formula	case	functional	remark	result
gas-phase dissociation IrCp(CO)(py)⁻ → Ir(CO)(py) + Cp⁻	py: pyridine	ωB97M-V//ωB97X-D3(BJ)	not checked against measurements	energy of dissociation at 0 K 1.76 eV
H-covered Ge(110)	reaction SiHCl3(g) + H* → SiHCl2* + HCl(g) (exchange with a surface group; the two bonds swap partners) at a surface Ge atom, 1.36 nm² cell	RPBE//r2SCAN+rVV10	not checked against measurements	pre-reaction adsorption energy, negative when bound 0.15 eV; reaction energy with both reactants and products at infinite separation 0.92 eV; energy of the adsorbed products relative to the separated reactants, before desorption 0.95 eV; energy needed to release the adsorbed product into the gas phase -0.04 eV
disordered RuO2 layer on Ru(0001), with 3.8 OH per nm² (a model of ruthenium's native oxide)	reaction O-H* + SiMe3(NMe2) → O-SiMe3* + HNMe2 (SiMe3(NMe2) = (dimethylamino)trimethylsilane), 1.57 nm² cell, gas at 10 Pa	transition-state theory on r2SCAN+rVV10	this method missed its lab check on sticking probabilities; a structure isn't fully relaxed; includes a change of the surface's moments; includes a rearrangement of the surface; its electronic state is in doubt; one patch of a glass that a learned potential made; other bonds change too; with estimated vibrations	log10 of the net turnover frequency in s⁻¹ at 150 °C, neglecting competing reactions 3.1; log10 of the net turnover frequency in s⁻¹ at 250 °C, neglecting competing reactions 3.7; log10 of the net turnover frequency in s⁻¹ at 350 °C, neglecting competing reactions 3.1; log10 of the net turnover frequency in s⁻¹ at 450 °C, neglecting competing reactions 2.7
2,2,6,6-tetramethyl-3,5-heptanedione (enol) adsorbed on bare Cu(111)	coverage 0.67 per nm², intact	r2SCAN+rVV10	-	net Bader charge of the adsorbate -0.08 e; ΔΦ -1.08 eV
amorphous 3:1:2 indium-gallium-zinc oxide	O atom (bonded to 2 In and 2 Zn at 1.86 to 2.35 Å), melt-quench model no. 3, without defects	LAK on r2SCAN geometries	such values missed their lab check; a learned potential made the glass	¹⁷O quadrupolar coupling constant C_Q -3.03 MHz
wurtzite Al0.67Sc0.33N co-doped with Be on 8.33% of cation sites and O on 8.33% of anion sites	zero stress, single Al28Sc16Be4N44O4 SQS, monodomain state	DFT (PBEsol)	the same calculation in r2SCAN+rVV10 missed its lab check; functionals disagree widely	d33,f piezo coefficient of a clamped thin film (c-axis direction) 16.86 pm/V
gaseous ScH(vinyl)	name: hydrido(vinyl)scandium	ωB97M-V//ωB97X-D3(BJ)	not checked against measurements; spin-contaminated	adiabatic electron affinity (AEA) 0.54 eV
SiO2 glass	one CO2 molecule, one amorphous cell, at its Si9O9 ring bottleneck, nearest atom 2.19 Å from the center in the gas-free matrix, minimum penetrant–matrix distance C–O 2.53 Å	r2SCAN on r2SCAN+rVV10 geometries	not checked against measurements; a learned potential made the glass	activation energy for permeation, from the gas phase to the top of the easiest path through the glass 1.00 eV; diffusion barrier (highest point on the lowest-barrier path through the glass, relative to the lowest-energy site) 1.27 eV
gas-phase reaction AlH3(OMe2) → AlH3 + Me2O	-	r2SCAN-D4//PBE0-D3(BJ)	this method missed its lab check	bond dissociation enthalpy (BDE) at 298 K 100.1 kJ mol⁻¹
electron-induced cleavage of a free Mo(CO)4(OH2) molecule into neutral Mo(CO)4, the H2O⁺ fragment ion and 2 outgoing electrons	-	PBE0-D3(BJ)//ωB97X-D3(BJ)	not checked against measurements	thermochemical threshold at 0 K 13.31 eV
H-covered 2×2 GaN(0001) with adsorbed N adatoms	reaction H* + H* → H2(g) (recombinative desorption) at an adatom and the nearest rest atom (N-H and Ga-H), 1.05 nm² supercell	transition-state theory on RPBE//r2SCAN+rVV10	r2SCAN+rVV10 missed its lab check on barriers	decadic logarithm of the kinetic constant for passing over the barrier, k in s⁻¹, at 700 °C -0.9; decadic logarithm of the kinetic constant for passing over the barrier, k in s⁻¹, at 900 °C 1.6; decadic logarithm of the kinetic constant for passing over the barrier, k in s⁻¹, at 1100 °C 3.3
bare (100) face of TiN	reaction Ru(dmbd)(CO)3 → Ru(CO)3* + dmbd* (Ru(dmbd)(CO)3 = tricarbonyl(2,3-dimethylbutadiene)ruthenium) at a full inhibitor layer of butylphosphonic acid (bound by BuPO3H2 → PC4H10O3* + ½ H2; 5.6 per nm²), surface cell area 1.78 nm²	rev-vdW-DF2//r2SCAN+rVV10	not checked against measurements; a structure isn't fully relaxed; a surface atom is drawn up, over an unknown barrier; from a constrained structure, not a true saddle; its electronic state is in doubt; the inhibitors move aside, over an unknown barrier	saddle-point energy relative to the isolated reactants 9.51 eV; surface reaction barrier starting from the adsorbed state 9.90 eV; TS energy on the inhibited surface relative to that on the uninhibited surface, each at its best site 10.00 eV